Calculated properties

r²SCAN+rVV10 run on initially clean AlN(10-10) after adsorption of 2.2 Cl atoms per nm², 0.93 nm^2 surface supercell (remark: from a provisional projection) finished: mean ICOHP of the intact back bonds to N before the modification (surface Al bonded to 1 Cl of the added atoms) = -6.41 eV, mean ICOHP of the intact back bonds to N after the modification (surface Al bonded to 1 Cl of the added atoms) = -5.72 eV
r²SCAN+rVV10 run on rearranged NH2- and NH-terminated amorphous Si3N4 surface at an adsorbed HCl coverage of 0.9 nm⁻², 1.16 nm^2 surface supercell (remark: a rebuilt layer, which a real surface needn't reach; from a provisional projection; one patch of a glass that a learned potential made) finished: mean ICOHP of the intact back bonds to N before the modification (surface Si bonded to 1 Cl of the added atoms) = -8.39 eV, mean ICOHP of the intact back bonds to N after the modification (surface Si bonded to 1 Cl of the added atoms) = -8.25 eV